First-principles data

Q: What does HSE06-D3(BJ)//r2SCAN+rVV10 give for the etch step (*GeF)(*Si)2SiF + H(g) → (*Si)2SiHF + *GeF• (H• breaking the Si-Ge dimer bond, from the Si side) on F-covered Si0.5Ge0.5(100) surface (2×1, 1 F on each dimer atom) (at a site with one Si that starts bonded to F at 1.60, Si at 2.35, Si at 2.36 and Ge at 2.47 Å, whose 2.47 Å bond breaks, 1.22 nm² cell) (remark: not checked against measurements; one random arrangement of the alloy)?
A: The reaction energy (from the separated reactants to the product) is -1.76 eV.

Task: estimate the optB88-vdW//rev-vdW-DF2 result for *HCOOH → *COOH + *H on C6H6*-precovered Mo(321), 1.2 C6H6* nm⁻² (1.67 nm² cell) (remark: not checked against measurements).
Answer: reaction energy (each species adsorbed separately) -0.62 eV

Task: estimate the RPBE//rev-vdW-DF2 result for the reaction cyclo[C(CH2CH2)CHCHCHCH]* → cyclo[C(CH2CH)CHCHCHCH]* + H* on Ir(100) (remark: not checked against measurements).
Answer: reaction energy (each species adsorbed separately) -0.41 eV

Q: What does ωB97M-V//r2SCAN+rVV10 give for the reaction O-H* + O-Ni(C5H5)* → (O)2Ni* + CpH (later ligand exchange; following O-H* + NiCp2 → O-Ni(C5H5)* + CpH; the grafted Ni is bonded to one O and one OH of the surface) on amorphous SiO2 with 4.1 OH/nm² (1.45 nm² cell) (remark: not checked against measurements; one patch of a glass that a learned potential made)?
A: The reaction energy (to the separated products) is 1.94 eV, the reaction energy (to the adsorbed products, before desorption) is 0.73 eV and the desorption energy of the gaseous product is 1.21 eV.

Q: What does r2SCAN+rVV10//rev-vdW-DF2 give for the reaction Zr(CH3CH(CH2)CH3)Br3* + H* → ZrBr3* + CH3CH(CH3)CH3* on Al-terminated D023-ZrAl3(110) (remark: this method puts whole depositions too far uphill)?
A: The reaction energy (each species adsorbed separately) is 0.23 eV.

Task: estimate the r2SCAN+rVV10//rev-vdW-DF2 result for the reaction cyclo[CH2CH2CH2CH2CH]* → cyclo[CH2CH2CH2CHCH]* + H* on Al/Cu-terminated η2-CuAl(001) (axes b < c < a) (remark: not checked against measurements).
Answer: reaction energy (each species adsorbed separately) 0.29 eV

Q: What does RPBE//r2SCAN+rVV10 give for the etch step (*C)Si(OH)3 + H2O(g) → *CH + Si(OH)4(g) (H2O breaking the last Si-C back bond; once the site has reacted with 2 H2O) on H-terminated 4H-SiC(0001) (one H per surface Si atom) (0.98 nm² cell) (remark: not checked against measurements; may include the relief of strain in an etched pit; on the hexagonally stacked one of this polytype's two terraces)?
A: The reaction energy (from the separated reactants to the separated products) is -3.67 eV, the reaction energy (from the separated reactants to the adsorbed products, before desorption) is -3.53 eV and the desorption energy of the gaseous product is -0.14 eV.

Task: estimate the rev-vdW-DF2 result for iodine transfer from SiClI2* to the Sc/Si-terminated ScSi(010) surface (c < a < b axis convention) to give SiClI* and I* (remark: not checked against measurements).
Answer: reaction energy (each species adsorbed separately) -0.98 eV

Task: estimate the PBE0-D3(BJ) on r2SCAN+rVV10 geometries result for the reaction Hf-O + NH3 → Hf-NH2 + H-O of one molecule with one Hf-O bond in amorphous La2Hf2O7 (at one 1.99 Å bond picked for a low product, with the attacked Hf bonded to 5 O, and the leaving O to 2 Hf and 2 La at angles of 95°, 124° and 127° to the bond) (remark: the same calculation in r2SCAN+rVV10 missed its lab check on reaction energies; a learned potential made the glass; other bonds change too; the search is unsure in glasses with a metal; the attacked bond doesn't fully break).
Answer: reaction energy (from the free gas and the empty glass, negative if favourable) -0.12 eV

Task: estimate the RPBE//rev-vdW-DF2 result for the reaction Hf(CH3)(Cp)* → Hf(Cp)* + CH3* on Si-terminated HfSi(210) (axes b < c < a) (remark: this method puts whole depositions too far uphill).
Answer: reaction energy (each species adsorbed separately) 1.07 eV

Q: What does r2SCAN+rVV10//rev-vdW-DF2 give for the reaction CH3CH2OH* + F* → CH3CH2O* + HF* on Rh(111) precovered with 9.9 F per nm² (1.01 nm² cell) (remark: not checked against measurements; an adsorbed state may be short-lived; the slab's lower magnetic state isn't used)?
A: The reaction energy (each species adsorbed separately) is -0.45 eV.

Task: estimate the r2SCAN on r2SCAN+rVV10 geometries result for the reaction Si-N + HCl → Si-Cl + H-N of one molecule with one Si-N bond in vitreous Si2N2O (at one 1.87 Å bond picked for a low product, with the attacked Si bonded to 1 O and 3 N, and the leaving N to 3 Si at angles of 89° and 153° to the bond) (remark: the same calculation in r2SCAN+rVV10 missed its lab check on reaction energies; a learned potential made the glass).
Answer: reaction energy (from the free gas and the empty glass, negative if favourable) -0.96 eV

Q: What does r2SCAN+rVV10//rev-vdW-DF2 give for the surface reaction CoCl2(ads) → CoCl(ads) + Cl(ads) on Al/Co-terminated CoAl(110) initially covered with CH3 at 6.6 per nm² (0.91 nm² cell) (remark: this method puts whole depositions too far uphill; the energy of spin polarization is rev-vdW-DF2's; the layer rearranges into a higher form than its reference, and a lower one may exist; the slab's lower magnetic state isn't used; may be off by tenths of an eV, from the treatment of spin)?
A: The reaction energy (each species adsorbed separately) is -0.36 eV.

Q: What does r2SCAN+rVV10 give for the reaction Si-O + NH3 → Si-NH2 + H-O of one molecule with one Si-O bond in amorphous CaMgSi2O6 (mean over 3 typical bonds) (remark: this method missed its lab check on reaction energies; a learned potential made the glass; the search is unsure in glasses with a metal; at some sites it includes a lasting rearrangement of the glass)?
A: The reaction energy (from the free gas and the empty glass, negative if favourable) is 1.04 eV.

Task: estimate the RPBE//rev-vdW-DF2 result for Si(CH3)3(OC(CH3)(CHC(CH3)(O)))* dissociation to CH3* + Si(CH3)2(OC(CH3)(CHC(CH3)(O)))* on the (111) facet of platinum (remark: not checked against measurements).
Answer: reaction energy (each species adsorbed separately) -0.70 eV

Q: What does optB88-vdW//rev-vdW-DF2 give for the surface step MoO2Cl2* + SiI3* → MoO2Cl* + SiClI3* at MoSi2(110) in its tetragonal phase with mixed Mo/Si termination (remark: this method puts whole depositions too far uphill)?
A: The reaction energy (each species adsorbed separately) is 0.57 eV.

Task: estimate the RPBE//rev-vdW-DF2 result for HI* dissociation into H* and I* on PF3-covered Ru(0001) (PF3 coverage 2.9 nm⁻²) (1.02 nm² cell) (remark: not checked against measurements).
Answer: reaction energy (each species adsorbed separately) -2.10 eV

Task: estimate the rev-vdW-DF2//r2SCAN+rVV10 result for the etch step (*As)2(*AsBr)GaBr → the surface without it + GaBr(g) (GaBr leaving; once the site has reacted with 1 Br2) on pristine GaAs(110) (1.35 nm² cell) (remark: not checked against measurements; it's only for a move to another site).
Answer: reaction energy (to the adsorbed products, before desorption) 1.10 eV

Q: What does RPBE//rev-vdW-DF2 give for the reaction TiF4* + SiI3* → TiF3* + SiFI3* on Si-terminated C49-TiSi2(021) (axes a < c < b) (remark: this method puts whole depositions too far uphill; the surface itself rearranges; an adsorbate has partly split)?
A: The reaction energy (each species adsorbed separately) is 0.15 eV.

Q: What does r2SCAN+rVV10 give for the reaction Si-O + H2 → Si-H + H-O of one molecule with one Si-O bond in amorphous SiOₓ with x = 1.75 (modelled as Si40O70) (at one 1.63 Å bond picked as typical, with the attacked Si bonded to 3 O and 1 Si, and the leaving O to 2 Si at an angle of 144° to the bond) (remark: this method missed its lab check on reaction energies; the glass is a bond-switching model)?
A: The reaction energy (from the free gas and the empty glass, negative if favourable) is 1.60 eV.

Q: What does optB88-vdW//rev-vdW-DF2 give for the surface reaction Al(Me-amd)(CH3)* ⟶ Al(CH3)* + Me-amd* on an Al-terminated NiAl(100) slab (Me-amd: N,N'-dimethylacetamidinate) (remark: this method puts whole depositions too far uphill)?
A: The reaction energy (each species adsorbed separately) is -0.20 eV.

Task: estimate the optB88-vdW//rev-vdW-DF2 result for the reaction Ta(CH3)3(NH2)Cl2* → Ta(CH3)3Cl2* + NH2* on N-terminated ε-TaN(10-11) (remark: this method puts whole depositions too far uphill; a bond is so stretched that an adsorbate may be little more than its pieces; a pose with a barely broken bond is lower).
Answer: reaction energy (each species adsorbed separately) -1.72 eV

Task: estimate the rev-vdW-DF2//r2SCAN+rVV10 result for the etch step (*Ge)2(*SiF)SiF + F(g) → Si-F-Si, with the radical bridging the two atoms whose bond has parted (F• breaking the Si-Si dimer bond; Ge in place of two of the site's Si neighbours) on (2×1)-reconstructed Si(100) carrying one F on every dimer atom (1.18 nm² cell) (remark: not checked against measurements; the product isn't quite the equation's).
Answer: reaction energy (from the separated reactants to the product, at the best site found) -4.13 eV

Q: What does ωB97M-V//r2SCAN+rVV10 give for the reaction H2(g) + Cl* → H* + HCl(g) (exchange with a surface group; the molecule's H atom bonds to the surface group's Cl atom, and the rest of the molecule stays on the surface) at a surface In atom on otherwise clean (110)-oriented InP surface (a neighbouring P bears H, 1.47 nm² cell) (remark: not checked against measurements)?
A: The reaction energy (from the separated reactants to the separated products) is 1.19 eV.